Simulation summary

Nb₃MoRu₂ intermetallic in P4/mmm, +2% (001) biaxial strain, out-of-plane dimension fixed by MACE-MPA-0 (machine-learned potential) -> E_strained − E_unstrained 20.39 meV/atom, average in-plane stress (tensile positive) 9.545 GPa
IrWO4 in I41md, +1.6% uniaxial strain along [100], other dimensions held by CHGNet 0.3.0 (machine-learned potential) -> E_strained − E_unstrained 0.418 meV/atom, uniaxial stress σ (positive in tension) 2.890 GPa